DFT results

## Cd2GeI6 (R-3m)
optB86b-vdW results
net magnetic moment μ: 0.00 μB/atom

## KHF2 (Pa-3)
r²SCAN+rVV10 results
ΔE_f: -2.44 eV per atom
measured: KHF2 (alpha): formation enthalpy -927.68 kJ/mol, or -2.4037 eV/atom (298 K)

## diamond (C) synthesized at 1700 °C with boron doping at a level of 10^20 cm⁻³
HSE (25% exact exchange, 33% in cubic BN) defect energies in mass action results
log10 p (cm^-3): 18.78
log10 of the solubility limit in cm⁻³: 19.82
thermodynamic supersaturation: 0.134 eV

## ordered AlGe0.5Si0.5Se3 (P1, No. 1)
r²SCAN+rVV10 results
ΔE_f: -0.63 eV per atom

## Li5NpO6 (C2/m)
r²SCAN+rVV10 results
mean atomic volume: 9.3 A^3/atom

## Ge, doped with 10^20.11 cm⁻³ Ga, grown at 900 °C
VASP (PBEsol with hybrid band edges) results
log10 p (cm^-3): 20.11
acceptor level E_A: 0.00817 eV
thermodynamic supersaturation: -0.400 eV

## calcite-type ScBO3 (R-3c)
DFT-r2SCAN results
hole self-trapping energy: 0.73 eV
hole polaron level depth (ε_pol − E_VBM): 1.97 eV

## Ba3ScTe2Se3 (P63/mcm, No. 193), (21-30) surface
r²SCAN+rVV10 results
work function: 2.25 eV

## MoS2: monolayer MoS2 with 3 O and 1 Si added, structure 1fcccb
Our DFT code (PBEsol) results
energy relative to the starting structure: -0.53 eV

## high-temperature tetragonal niobyl phosphate
DFT-r2SCAN results
crystallographic density D_x: 3.98 g/cm³
decomposition energy ΔE_d (compound minus competing phases): 30 meV/atom
cohesion energy: 6.10 eV per atom

## SmIrSi (I41md, No. 109)
DFT-r2SCAN results
remark: 4f levels left out
computed energy gap: 0.00 eV

## Si-polar 3C-SiC(111) surface with 2/3 ML of F and 1/3 ML of H at a strain of −1.5%
DFT-PBEsol results
reaction energy for surface grafting: -0.759 eV per site

## ZrCuAs2 (P4/nmm), (102) surface
learned potential, on a structure that it relaxed and DFT didn't results
H adsorption energy from a machine-learned potential (structure relaxed with the same potential): -0.78 eV
E_ads(CH3) from MLIP relaxation: -0.19 eV
adsorption energy difference E_ads(H) − E_ads(CH3) from MLIP relaxations: -0.59 eV

## KRhGe (Pnma, No. 62), (101) surface
DFT-r2SCAN results
surface energy γ: 0.29 J/m²

## KPd3Si (Pm-3m), (111) surface
r²SCAN+rVV10 results
remark: perhaps lowered by a distortion
surface energy γ: 0.57 J/m²

## ZnMoO4 (P2/c)
r²SCAN+rVV10 results
ΔE_f: -2.03 eV per atom
measured: ZnMoO4 (P-1): formation enthalpy -1139.7 kJ/mol